Simulation summary

MgRuGa, (100)-cut slab, thickness: approx. 10 Å, indexing: ordered cell, substitution: Al for outermost Ga | N12 | electronic density of states near the Fermi level (within about 0.2 eV) 0.579 states/eV per atom
SrRhGe$_{3}$ (I4mm, tetragonal) | MGGAC | electronic density of states near the Fermi level (within about 0.2 eV) 0.337 states/eV per atom
La$_{5}$Zn$_{4}$Al (101) surface (P4/mmm, tetragonal), 10.9 Å thick | HSE12 | electronic density of states near the Fermi level (within about 0.2 eV) 0.601 states/eV per atom
Y4ZnAl3 (P4/mmm), (110) surface, 10.0 Å film | hybrid DFT (HSE06) | electronic density of states near the Fermi level (within about 0.2 eV) 0.401 states/eV per atom
Ba$_{3}$Pd$_{7}$In$_{2}$ (100) surface (C2/m, monoclinic), 14.0 Å thick | hybrid DFT (HSE06) | electronic density of states near the Fermi level (within about 0.2 eV) 0.403 states/eV per atom
Mg$_{3}$Ag$_{3}$Zn$_{2}$ (010) surface (Immm, orthorhombic), 11.2 Å thick | DFT (r2SCAN) (remark: doubtful) | electronic density of states near the Fermi level (within about 0.2 eV) 0.252 states/eV per atom
copper bismuth oxide (Bi$_{2}$CuO$_{4}$) (I4/mmm, tetragonal), (100) slab, 5.9 Å thick | hybrid DFT (HSE06) | electronic density of states near the Fermi level (within about 0.2 eV) 0.060 states/eV per atom
Ir$_{3}$InAl$_{2}$ (110) surface (P4/mmm, tetragonal), 6.3 Å thick | hybrid DFT (HSE06) | electronic density of states near the Fermi level (within about 0.2 eV) 0.531 states/eV per atom
Co$_{4}$Ni (100) surface (C2/m, monoclinic), 10.6 Å thick | vdW-DF2 | electronic density of states near the Fermi level (within about 0.2 eV) 1.108 states/eV per atom | degree of spin polarisation around E$_{F}$ -74.12 % | maximum spin magnetic moment on a single atom 1.846 μB
Pt$_{7}$Sn$_{3}$ (100) surface (C2/m, monoclinic), 22.8 Å thick | DFT (PBEsol) | electronic density of states near the Fermi level (within about 0.2 eV) 0.286 states/eV per atom
ordered LaIn$_{0.5}$Ga$_{0.5}$ (110) surface (P4/mmm, tetragonal), 8.0 Å thick | optB88-vdW | electronic density of states near the Fermi level (within about 0.2 eV) 1.079 states/eV per atom
Ti$_{2}$Pt$_{2}$Pd (P4/mbm, tetragonal) | rMS-RPBEl | electronic density of states near the Fermi level (within about 0.2 eV) 0.566 states/eV per atom
Sc$_{5}$Ru$_{4}$Rh (110) surface (P4/mmm, tetragonal), 4.5 Å thick | DFT (PBEsol) | electronic density of states near the Fermi level (within about 0.2 eV) 0.837 states/eV per atom
BaPdP (11$\bar{2}$0) surface (P$\bar{6}$m2, hexagonal), 6.2 Å thick | hybrid DFT (HSE06) | electronic density of states near the Fermi level (within about 0.2 eV) 0.434 states/eV per atom
SrNiSi2, (11-20) film, about 10 Å thick (on the ordered crystal's own axes) | vdW-DF2 (remark: doubtful) | electronic density of states near the Fermi level (within about 0.2 eV) 0.485 states/eV per atom
CaMgYZn, (110)-cut slab, thickness t ≈ 10 Å | optB88-vdW (remark: doubtful) | electronic density of states near the Fermi level (within about 0.2 eV) 0.819 states/eV per atom